First-principles data

formula; method; remark; d(Ni–C) at the transition state for the bond being cleaved [angstrom]; net charge on the adsorbate at the saddle point (Bader partitioning) [e]; E_ZPE(TS) − E_ZPE(IS) [eV]
reaction Ni(cyclo[CCHCHCHCH])* → Ni* + cyclo[CCHCHCHCH]* on Ni/Si-terminated NiSi(010) (axes b < a < c); rev-vdW-DF2; the saddle has no imaginary mode on a rigid slab; 2.62; -1.42; -0.03